A Ga atom (bonded to 5 O; 3.64 Å from the defect) at interstitial H (charge -1; as H on metal; nearest metals In at 1.7 Å, Ga at 2.4 Å, In at 2.6 Å, In at 3.1 Å and In at 3.2 Å) in amorphous InGaZnO$_4$ (a-InGaZnO$_4$) was studied in r2SCAN (remark: not checked against measurements; a learned potential made the glass; usually not the lowest form at this charge; without the cell's charged background, about 0.2 eV higher per unit of positive charge; with the core hole its sign may differ), where its initial-state Ga 1s binding-energy shift (relative to its element's mean in the defect-free film) equals 0.04 eV and its initial-state Ga 1s binding-energy shift (relative to the same atom without the defect) equals -0.08 eV.